First-principles data

WC gives the (111) facet of L12 TiZn3 (t_film = 6.7 Å) a N(E) within ~0.2 eV of EF of 0.901 states/eV per atom.
PBEsol gives the (010) facet of titanium monosilicide (TiSi) (Cmmm) (t_film = 4.1 Å) a N(E) within ~0.2 eV of EF of 0.533 states/eV per atom.
PBEsol gives the (11-20) facet of AgCu2Sn (P-6m2) (t_film = 4.1 Å) a N(E) within ~0.2 eV of EF of 0.360 states/eV per atom.
MS2 gives ZnSiPAs (R3m) a N(E) within ~0.2 eV of EF of 0.232 states/eV per atom and a Fermi velocity averaged over the Fermi surface of 4.245 10⁵ m/s.
RPBE predicts that hcp titanium has a N(E) within ~0.2 eV of EF of 1.078 states/eV per atom and a Fermi velocity averaged over the Fermi surface of 2.739 10⁵ m/s.
r2SCAN gives the (010) facet of Zr2TiNbN4 (C2/m) (t_film = 4.7 Å) a N(E) within ~0.2 eV of EF of 0.546 states/eV per atom.
PBEsol gives the (11-20) facet of Zr2AlC MAX phase (t_film = 6.5 Å) a N(E) within ~0.2 eV of EF of 0.646 states/eV per atom.
PBE gives the (100) facet of TiW (Cmmm) (t_film = 9.4 Å) a N(E) within ~0.2 eV of EF of 1.369 states/eV per atom.
PBE predicts that the (11-20) facet of Nb2AlC MAX phase (t_film = 6.2 Å) has a N(E) within ~0.2 eV of EF of 0.691 states/eV per atom.
WC predicts that the (100) facet of Ca2Au2Pb (P4/mbm) (t_film = 7.9 Å) (remark: doubtful) has a N(E) within ~0.2 eV of EF of 0.594 states/eV per atom.
PBE gives the (010) facet of PtNiSi2 (Pmc2_1) (t_film = 17.3 Å) a N(E) within ~0.2 eV of EF of 0.427 states/eV per atom.
r2SCAN gives the (110) facet of fluorite-type lutetium dihydride (Fm-3m) (t_film = 8.8 Å) a N(E) within ~0.2 eV of EF of 0.203 states/eV per atom.
PBE predicts that a (111) film of Cu (about 10 Å thick, with Sb for the outermost Cu) has a N(E) within ~0.2 eV of EF of 0.350 states/eV per atom.
WC predicts that the (001) surface of FeSb2 (Pnnm) (7.8 Å film) (remark: doubtful) has a N(E) within ~0.2 eV of EF of 0.870 states/eV per atom.
PBEsol predicts that a (110) film of cadmium oxide (CdO) (ca. 9 Å thick, outermost cadmium exchanged for copper) has a N(E) within ~0.2 eV of EF of 0.513 states/eV per atom, a spin polarization near EF of 13.96 % and a maximum site-projected spin moment of 0.153 Bohr magnetons.
PBEsol gives the (001) facet of cobalt monoboride (CoB) (Pnma) (t_film = 5.8 Å) a N(E) within ~0.2 eV of EF of 0.853 states/eV per atom.
r2SCAN predicts that PtTe (R-3m) has a N(E) within ~0.2 eV of EF of 0.440 states/eV per atom and a Fermi velocity averaged over the Fermi surface of 8.325 10⁵ m/s.
PBEsol predicts that the (010) facet of ordered Zr0.5Ti0.5Si2 (Pmmn) (t_film = 5.4 Å) (remark: doubtful) has a N(E) within ~0.2 eV of EF of 0.484 states/eV per atom.
PBE gives the (110) facet of manganese (Mn) (Fm-3m) (t_film = 8.7 Å) (remark: doubtful) a N(E) within ~0.2 eV of EF of 1.536 states/eV per atom.
PBE gives the (10-11) facet of ordered Si0.5Sn0.5 (R-3m) (10.7 Å film with H-terminated surfaces) (remark: doubtful) a N(E) within ~0.2 eV of EF of 0.046 states/eV per atom.
PBEsol gives the (110) facet of MnCuCdAl (P4mm) (t_film = 8.0 Å) a N(E) within ~0.2 eV of EF of 0.569 states/eV per atom, a spin polarization near EF of -23.55 % and a maximum site-projected spin moment of 3.276 Bohr magnetons.
r2SCAN predicts that the (110) surface of NbW2CrP2 (P4mm) (9.0 Å film) (remark: doubtful) has a N(E) within ~0.2 eV of EF of 0.565 states/eV per atom.
PBEsol predicts that PdAg3 (I4/mmm) has a N(E) within ~0.2 eV of EF of 0.297 states/eV per atom and a Fermi velocity averaged over the Fermi surface of 9.831 10⁵ m/s.
PBE gives Pt3Au2Cu (C2/m) a N(E) within ~0.2 eV of EF of 0.548 states/eV per atom.
vdW-DF-cx predicts that the (101) facet of Zr4CuHg (P4/mmm) (t_film = 9.3 Å) has a N(E) within ~0.2 eV of EF of 1.044 states/eV per atom.
revPBE predicts that the (100) facet of ordered NbAs0.5P0.5 (Imm2) (t_film = 10.2 Å) has a N(E) within ~0.2 eV of EF of 0.609 states/eV per atom.
r2SCAN+SOC predicts that the (110) facet of Hf2TiCN2 (I4/mmm) (t_film = 8.9 Å) has a N(E) within ~0.2 eV of EF of 0.220 states/eV per atom.
PBE gives the (111) facet of gold (Au) (Im-3m) (t_film = 5.6 Å) a N(E) within ~0.2 eV of EF of 0.223 states/eV per atom.
PW91 gives the (010) surface of CSi7 (Cm) (9.1 Å film) a N(E) within ~0.2 eV of EF of 0.278 states/eV per atom.
PBE predicts that the (100) surface of PtHgPb4 (I422) (11.3 Å film) has a N(E) within ~0.2 eV of EF of 0.550 states/eV per atom.
LDA predicts that a sheet of MnFeSSe (Pmm2) (2-layer) (remark: doubtful: the cells may be in different spin or electronic states, so their differences needn't come from the stated change) has a N(E) within ~0.2 eV of EF of 0.742 states/eV per atom, a spin polarization near EF of 60.16 % and a maximum site-projected spin moment of 2.855 Bohr magnetons.
PBEsol gives the (001) facet of NaCl-type lanthanum antimonide (t_film = 19.4 Å) a N(E) within ~0.2 eV of EF of 0.122 states/eV per atom.